DFT results

Calculations on CrFe2Rh (I4/mmm) with PBEsol (remark: doubtful) yield a C12 of 74.14 GPa, a C13 of 82.25 GPa, a C33 of 258.1 GPa, a C44 of 150.7 GPa, a maximum spin magnetic moment on a single atom of 2.095 μB and a Voigt-Reuss-Hill Poisson ratio ν_VRH of 0.151.
With LDA, we obtain for TiMnCoGa (F-43m) a C12 of 169.4 GPa, a C44 of 124.9 GPa, a maximum spin magnetic moment on a single atom of 0.795 μB, a magnetocrystalline anisotropy energy (positive for an easy axis) of 0.000 meV atom⁻¹, a volumetric magnetocrystalline anisotropy K_mc (positive for easy axis, negative for easy plane) of 0.000 MJ/m³ and an orbital contribution to the magnetic moment of the most magnetic element of 0.047 μB.
With r2SCAN, we obtain for Co2GaGe (Fm-3m) a C12 of 136.5 GPa, a C44 of 50.04 GPa, a maximum spin magnetic moment on a single atom of 0.793 μB, a Voigt-Reuss-Hill Poisson ratio ν_VRH of 0.360, an aggregate compressional wave velocity V_P of 5.261 km/s and a polycrystalline transverse sound velocity of 2.461 km/s.
With WC, we obtain for CrCd3 (Pm-3m) (remark: not the ground state) a C12 of 67.73 GPa, a C44 of 44.43 GPa, a maximum spin magnetic moment on a single atom of 3.927 μB, a Voigt-Reuss-Hill Poisson ratio ν_VRH of 0.346, an aggregate compressional wave velocity V_P of 3.587 km/s and a polycrystalline transverse sound velocity of 1.739 km/s.
With rev-vdW-DF2, we obtain for Co3Si (Pm-3m) a C12 of 198.3 GPa, a C44 of 169.1 GPa, a maximum spin magnetic moment on a single atom of 0.320 μB and a Voigt-Reuss-Hill Poisson ratio ν_VRH of 0.289.
Calculations on TiFeRhGe (F-43m) with PBEsol yield a C12 of 217.1 GPa, a C44 of 89.58 GPa, a maximum spin magnetic moment on a single atom of 0.997 μB and a Voigt-Reuss-Hill Poisson ratio ν_VRH of 0.436.
Measurements on CuTi (amorphous) find a Poisson's ratio of 0.36 (293 K). Calculations on B2 CuTi (Pm-3m) with PBEsol yield a C12 of 128.1 GPa, a C44 of 69.95 GPa, a maximum spin magnetic moment on a single atom of 0.580 μB, a Voigt-Reuss-Hill Poisson ratio ν_VRH of 0.363, an aggregate compressional wave velocity V_P of 5.498 km/s and a polycrystalline transverse sound velocity of 2.551 km/s.
With PBEsol, we obtain for MnIr2Zn (Fm-3m) (remark: not the ground state) a C12 of 239.5 GPa, a C44 of 169.7 GPa, a maximum spin magnetic moment on a single atom of 2.894 μB and a Voigt-Reuss-Hill Poisson ratio ν_VRH of 0.347.
With r2SCAN, we obtain for MgLa2SiSe6 (R-3) (remark: doubtful: two programs disagree under PBEsol) a C12 of 49.86 GPa.
With r2SCAN, we obtain for MgTaCo2 (Fm-3m) a C12 of 118.5 GPa, a C44 of 110.3 GPa, a maximum spin magnetic moment on a single atom of 0.850 μB, a Voigt-Reuss-Hill Poisson ratio ν_VRH of 0.262, an aggregate compressional wave velocity V_P of 5.522 km/s and a polycrystalline transverse sound velocity of 3.135 km/s.
Calculations on CoCuP (F-43m) (on the lattice of CoCuAs) with r2SCAN yield a C12 of 77.40 GPa, a C44 of 62.73 GPa, a maximum spin magnetic moment on a single atom of 1.481 μB, a Voigt-Reuss-Hill Poisson ratio ν_VRH of 0.278, an aggregate compressional wave velocity V_P of 5.557 km/s and a polycrystalline transverse sound velocity of 3.080 km/s.
Calculations on CoPd2 (I4/mmm) with PBEsol yield a C12 of 96.08 GPa, a C13 of 171.8 GPa, a C33 of 280.4 GPa, a C44 of 118.1 GPa, a maximum spin magnetic moment on a single atom of 1.999 μB and a Voigt-Reuss-Hill Poisson ratio ν_VRH of 0.310.
With PBEsol, we obtain for Fe2NiPt (P4/mmm) a C12 of 193.2 GPa, a C13 of 162.6 GPa, a C33 of 331.8 GPa, a C44 of 137.9 GPa, a maximum spin magnetic moment on a single atom of 2.721 μB and a Voigt-Reuss-Hill Poisson ratio ν_VRH of 0.293.
Calculations on MnTiSb2 (P-3m1) (on the lattice of MnHfSb2) with r2SCAN yield a C12 of 30.41 GPa, a C13 of 33.86 GPa, a C33 of 85.90 GPa, a C44 of 51.67 GPa, a maximum spin magnetic moment on a single atom of 4.194 μB and a Voigt-Reuss-Hill Poisson ratio ν_VRH of 0.211.
Calculations on TiCo3 (I4/mmm) with r2SCAN (remark: doubtful) yield a C12 of 184.2 GPa, a C13 of 177.4 GPa, a C33 of 179.9 GPa, a C44 of 107.4 GPa, a maximum spin magnetic moment on a single atom of 1.583 μB and a Voigt-Reuss-Hill Poisson ratio ν_VRH of 0.393.
With r2SCAN, we obtain for CrRuIr2 (P4/mmm) (remark: doubtful) a C12 of 174.8 GPa, a C13 of 191.3 GPa, a C33 of 479.7 GPa, a C44 of 243.6 GPa, a maximum spin magnetic moment on a single atom of 2.549 μB and a Voigt-Reuss-Hill Poisson ratio ν_VRH of 0.216.